When Ba2Ca2As2Te [R-3m] is calculated with G0W0 with spin-orbit coupling, the calculated band gap E$_g$ is 2.5 eV. When the Rb-Au compound Rb$_3$Au$_7$ [Cmmm, #65] is calculated with HSEsol, the E$_f$ is -0.2 eV per atom. When the lead chromium oxide PbCrO$_4$ [I4$_1$/amd, #141] is calculated with PBE, the density is 5.48 g/cc, the E$_{hull}$ (compound itself excluded from the hull) is -93 meV/atom and the cohesive energy of the solid is 4.96 eV per atom. Experimentally, PbCrO4 (P21/c) has a cohesive energy of 2519.2 kJ/mol (298 K). Experimentally, PbCrO4 (crocoite, P21/c) has a density of 6.12 g/cm³ (artificial). We ran r2SCAN+rVV10 on In2SiCl6 [Fm-3m] and found that its cell volume per atom is 24 Å^3/atom. When Sr$_2$SbI [Fd$\bar{3}$m, #227] is calculated with r2SCAN+rVV10, the density is 4.47 g/cc and the cohesive energy of the solid is 3.61 eV per atom. We ran HSEsol on the indium aluminum sulfide InAlS$_3$ [P6$_1$, #169] and found that its net magnetic moment μ is 0.0 μ_B/atom. We ran r²SCAN on half-Heusler NaMgP and found that its density is 2.06 g/cc, its E$_{hull}$ (compound itself excluded from the hull) is 92 meV/atom and its cohesive energy of the solid is 2.74 eV per atom. When SrCa$_2$H$_4$Te [P4mm, #99] is calculated with r²SCAN, the cell volume per atom is 18 Å^3/atom.